DFT results

At the r2SCAN meta-GGA level, Sc₃Zn₈ (Immm) shows a 3d orbital population per Sc atom (occupied states) of 2.2, a Sc 3d-band center vs. EF (occupied states) of -1.68 eV, a 3d orbital population per Zn atom (occupied states) of 10 and a Zn 3d-band center vs. EF (occupied states) of -7.47 eV.
According to r2SCAN meta-GGA, Sc3Ag2Al (Cmmm) has a 3d orbital population per Sc atom (occupied states) of 1.9, a Sc 3d-band center vs. EF (occupied states) of -1.74 eV, a 4d orbital population per Ag atom (occupied states) of 9.7, an Ag 4d-band center vs. EF (occupied states) of -5.38 eV, a 3p orbital population per Al atom (occupied states) of 2.7 and an Al 3p-band center vs. EF (occupied states) of -2.30 eV.
At the r2SCAN meta-GGA level, TaMn₂Pd₉ (P4/mmm) shows a 5d orbital population per Ta atom (occupied states) of 3.6, a Ta 5d-band center vs. EF (occupied states) of -3.49 eV, a 3d orbital population per Mn atom (occupied states) of 5.4, a Mn 3d-band center vs. EF (occupied states) of -2.97 eV, a 4d orbital population per Pd atom (occupied states) of 9.3 and a Pd 4d-band center vs. EF (occupied states) of -2.91 eV.
According to r2SCAN meta-GGA, Ca₂MgRhO₆ (C2/m) has a 4d orbital population per Rh atom (occupied states) of 6.4, an occupied Rh 4d band centre relative to the VBM of -4.92 eV, a 2p orbital population per O atom (occupied states) of 5.1 and an occupied O 2p band centre relative to the VBM of -2.21 eV.